Computed values

DFT (PBE) predicts that a substitutional Nb impurity at the Mo site in MoGeSi (I4mm) (1 out of 9) has a density of states within about 0.4 eV of the Fermi energy of 0.217 states/eV per atom.
DFT (PBE) predicts that a neutral W vacancy defect in delta-WC (C-rich chemical potentials, 36 atoms per supercell, biaxial ε_∥ = -3% in (0001)) has a formation energy of 5.9 eV.
DFT (PBEsol) gives HfSe2 (P2_1/c) a formation energy from the elements of -1.2 eV/atom.
DFT (PBE) predicts that Sn substituting for As in Ag3AsO4 (P-43n) (1 in 4) has a cell length a of 6.237 angstrom, an average distance from the dopant site to its 4 nearest neighbors of 1.994 angstrom and a volumetric strain based on volume per atom of 0.283 %.